First-principles data

## Mo₂S₃Se₃W (No. 8), 2D sheet, 1 layer
PBE+D3(BJ) results
remark: doubtful
electron effective mass: 0.57 m_e

## ordered ZrNCl₀.₅Br₀.₅ (No. 160)
r2SCAN results
electron effective mass: 0.81 m_e

## AlBr₂Cl₄Sc (No. 2)
PBE results
electron effective mass: 1.18 m_e

## Tl3Cl2I (P-6m2)
LDA results
electron effective mass: 0.25 m_e

## ordered In₀.₅Ga₀.₅As₀.₁₂₅P₀.₈₇₅ (No. 6)
LDA results
electron effective mass: 0.06 m_e

## ordered Al₀.₇₅Ga₀.₂₅As₀.₅Sb₀.₅ (No. 156)
r2SCAN results
electron effective mass: 0.11 m_e

## ordered AlTa₀.₂₅Nb₀.₇₅O₄ (No. 71)
PBE results
electron effective mass: 0.91 m_e

## CsRbSnI6 (F-43m)
BLYP results
remark: doubtful: the gap is so narrow that the bands may be inverted
electron effective mass: 0.31 m_e

## N₂O₃Rb₂SSe₂ (No. 6)
PBEsol results
remark: doubtful
electron effective mass: 1.23 m_e

## ordered PbS₀.₆Se₀.₂Te₀.₂ (No. 160)
PBEsol results
remark: doubtful: the gap is so narrow that the bands may be inverted
electron effective mass: 0.12 m_e

## O₈ScTa₂Y (No. 3)
PBEsol results
remark: doubtful
electron effective mass: 1.71 m_e

## Cd₅HgS₃Se₂Te (No. 6)
mBJ results
electron effective mass: 0.18 m_e

## TlF-I (P4/nmm), sheet, 2 layers
rev-vdW-DF2 results
electron effective mass: 0.43 m_e

## β-tin nitride (No. 176)
rev-vdW-DF2 results
remark: doubtful: the gap is so narrow that the bands may be inverted
electron effective mass: 0.10 m_e

## InAlO3 (Cm)
r2SCAN results
electron effective mass: 0.30 m_e

## indium(I) bromide (InBr) (No. 63)
LDA results
electron effective mass: 0.17 m_e

## lithium tetraselenophosphate (Li₃PSe₄) (No. 121)
PBE+D4 results
remark: doubtful
electron effective mass: 1.01 m_e

## rock-salt CsF (Fm-3m)
r2SCAN results
electron effective mass: 0.42 m_e

## Li9BiSb2 (Immm)
PBE results
remark: doubtful
electron effective mass: 0.34 m_e

## ordered GeS₀.₅Se₀.₅ (No. 11), 2D sheet, 2 layers
PBE results
electron effective mass: 0.24 m_e

## α-platinum dioxide (No. 164), 2D sheet, 1 layer
GLLB-SC results
electron effective mass: 2.06 m_e

## ordered HfTi₂Si₀.₅Ge₀.₅O₈ (No. 23)
PBE results
remark: doubtful
electron effective mass: 0.93 m_e

## Bi4S3Se3 (Pm)
LDA results
electron effective mass: 0.58 m_e

## Si3CO8 (C2)
r2SCAN results
electron effective mass: 0.52 m_e